formula & space group & theory & result \\
\hline
CaFe$_{3}$O$_{5}$ & #63 & r2SCAN+U & electrons per atom (filled shells, Fe 3d) 5.8; band centre from the valence band top (filled shells, Fe 3d) -5.53 eV; electrons per atom (filled shells, O 2p) 5.2; band centre from the valence band top (filled shells, O 2p) -3.78 eV \\
B$_{8}$Cr$_{3}$V$_{9}$ & #10 & r²SCAN & electrons per atom (filled shells, V 3d) 3.9; band centre from the Fermi level (filled shells, V 3d) -2.48 eV; electrons per atom (filled shells, Cr 3d) 5.1; band centre from the Fermi level (filled shells, Cr 3d) -2.24 eV; electrons per atom (filled shells, B 2p) 2.7; band centre from the Fermi level (filled shells, B 2p) -3.99 eV \\
Li2Ni(PO4)F & Pnma & r2SCAN+U & electrons per atom (filled shells, F 2p) 5.8; band centre from the valence band top (filled shells, F 2p) -3.69 eV \\
Al$_{2}$IrTi$_{8}$ & #71 & r²SCAN & electrons per atom (filled shells, Ti 3d) 2.9; band centre from the Fermi level (filled shells, Ti 3d) -1.44 eV; electrons per atom (filled shells, Ir 5d) 7.9; band centre from the Fermi level (filled shells, Ir 5d) -3.94 eV; electrons per atom (filled shells, Al 3p) 2.7; band centre from the Fermi level (filled shells, Al 3p) -2.35 eV \\
Ac$_{2}$CoMnO$_{6}$ & #225 & r2SCAN+U & electrons per atom (filled shells, Ac 5f) 0.4; band centre from the valence band top (filled shells, Ac 5f) -3.10 eV; electrons per atom (filled shells, O 2p) 4.9; band centre from the valence band top (filled shells, O 2p) -3.04 eV \\
HfPd$_{5}$Sn & #123 & r²SCAN & electrons per atom (filled shells, Sn 5p) 2.7; band centre from the Fermi level (filled shells, Sn 5p) -3.72 eV \\
Mg(H$_{2}$PO$_{2}$)$_{2}$·6H$_{2}$O & #137 & r2SCAN+rVV10 & electrons per atom (filled shells, H 1s) 0.5; band centre from the valence band top (filled shells, H 1s) -5.22 eV; electrons per atom (filled shells, P 3p) 1.9; band centre from the valence band top (filled shells, P 3p) -4.60 eV; electrons per atom (filled shells, O 2p) 5.1; band centre from the valence band top (filled shells, O 2p) -2.74 eV \\
Ni$_{2}$Rh$_{3}$ & #12 & r²SCAN & electrons per atom (filled shells, Ni 3d) 8.7; band centre from the Fermi level (filled shells, Ni 3d) -2.19 eV; electrons per atom (filled shells, Rh 4d) 8.2; band centre from the Fermi level (filled shells, Rh 4d) -3.08 eV \\
GaSc$_{3}$Zn$_{2}$ & #123 & r²SCAN & electrons per atom (filled shells, Ga 4p) 2.6; band centre from the Fermi level (filled shells, Ga 4p) -2.45 eV \\
FeO$_{6}$TaTi & #102 & r2SCAN+U & electrons per atom (filled shells, Fe 3d) 5.6; band centre from the valence band top (filled shells, Fe 3d) -5.90 eV; electrons per atom (filled shells, Ti 3d) 1.8; band centre from the valence band top (filled shells, Ti 3d) -3.56 eV; electrons per atom (filled shells, Ta 5d) 2.3; band centre from the valence band top (filled shells, Ta 5d) -4.12 eV \\
Ge$_{2}$InSr$_{6}$ & #71 & r²SCAN & electrons per atom (filled shells, In 5s) 1.7; band centre from the Fermi level (filled shells, In 5s) -4.81 eV; electrons per atom (filled shells, In 5p) 3.4; band centre from the Fermi level (filled shells, In 5p) -0.70 eV; electrons per atom (filled shells, Ge 4s) 1.7; band centre from the Fermi level (filled shells, Ge 4s) -7.49 eV \\
CoNb$_{4}$P & #124 & r²SCAN & electrons per atom (filled shells, Nb 4d) 4.3; band centre from the Fermi level (filled shells, Nb 4d) -2.23 eV; electrons per atom (filled shells, Co 3d) 7.8; band centre from the Fermi level (filled shells, Co 3d) -2.21 eV; electrons per atom (filled shells, P 3p) 3.5; band centre from the Fermi level (filled shells, P 3p) -5.12 eV \\
CaIn$_{6}$Sn$_{2}$ & #164 & r²SCAN & electrons per atom (filled shells, Sn 5p) 2.7; band centre from the Fermi level (filled shells, Sn 5p) -2.81 eV \\
O$_{4}$SrTb$_{2}$ & #62 & r²SCAN & electrons per atom (filled shells, Tb 5d) 1.3; band centre from the valence band top (filled shells, Tb 5d) -2.01 eV; electrons per atom (filled shells, O 2p) 5.0; band centre from the valence band top (filled shells, O 2p) -1.39 eV \\
Co$_{2}$Ga$_{2}$Zn & #127 & r²SCAN & electrons per atom (filled shells, Co 3d) 8.0; band centre from the Fermi level (filled shells, Co 3d) -1.92 eV; electrons per atom (filled shells, Zn 3d) 10; band centre from the Fermi level (filled shells, Zn 3d) -7.52 eV; electrons per atom (filled shells, Ga 4s) 1.2; band centre from the Fermi level (filled shells, Ga 4s) -7.18 eV \\
Ba3PtBi3 & C2/m & r2SCAN+rVV10 & electrons per atom (filled shells, Ba 5p) 6.0; band centre from the Fermi level (filled shells, Ba 5p) -13.80 eV; electrons per atom (filled shells, Pt 5d) 9.2; band centre from the Fermi level (filled shells, Pt 5d) -2.82 eV; electrons per atom (filled shells, Bi 6s) 1.8; band centre from the Fermi level (filled shells, Bi 6s) -10.46 eV \\